Ga$_{5}$PtHf$_{3}$ (space group No. 189) was studied in r2SCAN (remark: the magnetic order is undecided), where its net magnetization equals 0.00 μB/atom. SrNiSn3 (space group I4mm) was studied in PBE, where its net magnetization equals 0.00 μB/atom. LiPO3 (space group Cc) was studied in r2SCAN+rVV10, where its net magnetization equals 0.00 μB/atom. Within r2SCAN, Cu11Sb3 (space group Amm2) is found to have a net magnetization of 0.00 μB/atom.